Os2HfIn [Fm-3m]
functional: DFT-r2SCAN
formation energy: -0.17 eV/atom